First-principles data

Q: What does DFT-HSE06 give for Au on Si's site next to N on Si's site in diamond cubic Si (Fd-3m) (in its lowest form at each charge) (remark: the spin is unsure)?
A: The defect relaxation volume for q = 0 is -18.0 Å^3, the biaxial strain coefficient of the formation energy, (001) plane, tensile strain positive, charge state q = 0 is 138 meV/%, the lowest slope of formation energy vs. tensile strain among defect orientations, uniaxial stress along [110], charge 0 is 15 meV/% and the highest slope of formation energy vs. tensile strain among defect orientations, uniaxial stress along [110], charge 0 is 115 meV/%.

Task: estimate the DFT-HSE06 result for Si_Ga–Nᵢ in hexagonal gallium(III) nitride (energetically preferred configuration in each charge state) (remark: not checked against measurements).
Answer: defect relaxation volume for q = 0 6.6 Å^3, biaxial strain coefficient of the formation energy, (001) plane, tensile strain positive, charge state q = 0 -105 meV/%, lowest slope of formation energy vs. tensile strain among defect orientations, uniaxial stress along [100], charge 0 -67 meV/% and highest slope of formation energy vs. tensile strain among defect orientations, uniaxial stress along [100], charge 0 27 meV/%

Task: estimate the DFT-HSE06 result for N_O–V_Al in rhombohedral lanthanum aluminum oxide (energetically preferred configuration in each charge state) (remark: rough, as the host's stress is far from linear; the pair may not be bound; not checked against measurements).
Answer: relaxation volume (charge state -3, electron reservoir at the VBM) 11.7 Å^3 and relaxation volume for q = -3, EF at the CBM 16.1 Å^3

Task: estimate the DD-r2SCAN result for Al_Y–Oᵢ in cubic yttrium(III) oxide (energetically preferred configuration in each charge state) (remark: not checked against measurements).
Answer: relaxation volume (charge state -2, electron reservoir at the VBM) 6.2 Å^3, relaxation volume for q = -2, EF at the CBM -3.1 Å^3, minimum dE_f/dε over defect orientations for biaxial tensile strain in the (001) plane, q = -2, EF at the VBM -86 meV/%, largest (most positive) strain derivative of the formation energy among defect orientations, (001) biaxial tension, charge state -2, Fermi level at the valence band maximum -42 meV/%, minimum ∂E_form/∂ε over orientations, uniaxial tension along [110] with lateral relaxation, charge state -2, Fermi level at Ev -95 meV/% and max. dE_f/dε over orientations (uniaxial stress ∥ [110], tensile ε > 0, q = -2, EF = E_VBM) 49 meV/%

Task: estimate the DFT-HSE06 result for La_Hf–N_O in hafnium dioxide (Pca2₁, #29) (energetically preferred configuration in each charge state) (remark: not checked against measurements).
Answer: defect relaxation volume for q = 0 14.3 Å^3, biaxial strain coefficient of the formation energy, (001) plane, tensile strain positive, charge state q = 0 -191 meV/% and formation energy change per unit tensile strain under [100] uniaxial stress, defect charge 0 -96 meV/%

Task: estimate the DFT-r2SCAN result for Ga_Mg–Ga_Mg in magnesia (Fm3̄m, #225) (energetically preferred configuration in each charge state) (remark: not checked against measurements).
Answer: defect relaxation volume for q = 0 12.3 Å^3, lowest (most negative or least positive) strain derivative of the formation energy among defect orientations, (001) biaxial tension, q = 0 -178 meV/%, upper bound over defect orientations of the formation energy change per unit tensile biaxial strain in the (001) plane, defect charge 0 -175 meV/%, lowest slope of formation energy vs. tensile strain among defect orientations, uniaxial stress along [110], charge 0 -102 meV/% and highest slope of formation energy vs. tensile strain among defect orientations, uniaxial stress along [110], charge 0 -63 meV/%

Q: What does DD-r2SCAN give for Te_Si–V_Si in 3C-carborundum (at the global minimum of its migration energy profile) (remark: a rival form or path lies close; not checked against measurements)?
A: The relaxation volume (charge state +1, electron reservoir at the VBM) is -1.7 Å^3 and the relaxation volume for q = +1, EF at the CBM is -2.0 Å^3.

Task: estimate the DFT-r2SCAN result for La_Ca–V_Ca in calcium difluoride (Fm3̄m, #225) (energetically preferred configuration in each charge state) (remark: not checked against measurements).
Answer: relaxation volume (charge state -1, electron reservoir at the VBM) 20.2 Å^3, relaxation volume for q = -1, EF at the CBM 9.5 Å^3, minimum dE_f/dε over defect orientations for biaxial tensile strain in the (001) plane, q = -1, EF at the VBM -171 meV/%, largest (most positive) strain derivative of the formation energy among defect orientations, (001) biaxial tension, charge state -1, Fermi level at the valence band maximum -145 meV/%, minimum ∂E_form/∂ε over orientations, uniaxial tension along [110] with lateral relaxation, charge state -1, Fermi level at Ev -46 meV/% and max. dE_f/dε over orientations (uniaxial stress ∥ [110], tensile ε > 0, q = -1, EF = E_VBM) -30 meV/%

Task: estimate the DFT-HSE06 result for Sb_Ge–V_O in tetragonal germanium oxide (energetically preferred configuration in each charge state) (remark: the pair may not be bound; not checked against measurements).
Answer: relaxation volume (charge state +3, electron reservoir at the VBM) 11.0 Å^3, relaxation volume for q = +3, EF at the CBM 36.4 Å^3, formation energy shift per percent of tensile biaxial (001) strain, q = +3, at EF = EV -166 meV/% and formation energy change per unit tensile strain under [100] uniaxial stress, q = +3, EF at the valence band maximum -46 meV/%

Task: estimate the DFT-HSE06 result for Al on Zr's site next to N on O's site in monoclinic ZrO2 (P21/c) (in its lowest form at each charge) (remark: not checked against measurements).
Answer: relaxation volume (charge state +2, electron reservoir at the VBM) -1.0 Å^3, relaxation volume for q = +2, EF at the CBM -2.1 Å^3, formation energy shift per percent of tensile biaxial (001) strain, q = +2, at EF = EV -42 meV/% and formation energy change per unit tensile strain under [100] uniaxial stress, q = +2, EF at the valence band maximum -32 meV/%

Task: estimate the DD-r2SCAN result for Cu on Ga's site next to Se on As's site in zinc-blende GaAs (F-43m) (in its lowest form at each charge).
Answer: defect relaxation volume for q = 0 -3.0 Å^3, lowest (most negative or least positive) strain derivative of the formation energy among defect orientations, (001) biaxial tension, q = 0 -17 meV/%, upper bound over defect orientations of the formation energy change per unit tensile biaxial strain in the (001) plane, defect charge 0 33 meV/%, lowest slope of formation energy vs. tensile strain among defect orientations, uniaxial stress along [110], charge 0 -20 meV/% and highest slope of formation energy vs. tensile strain among defect orientations, uniaxial stress along [110], charge 0 36 meV/%

Q: What does DFT-HSE06 give for Ti on Si's site next to a vacancy of N in β-Si3N4 (P63/m) (in its lowest form at each charge) (remark: not checked against measurements)?
A: The defect relaxation volume for q = 0 is 1.3 Å^3.

Task: estimate the DFT-HSE06 result for Cl_O–V_Al in alpha-aluminium oxide (energetically preferred configuration in each charge state) (remark: not checked against measurements).
Answer: relaxation volume (charge state -1, electron reservoir at the VBM) 9.9 Å^3 and relaxation volume for q = -1, EF at the CBM 1.7 Å^3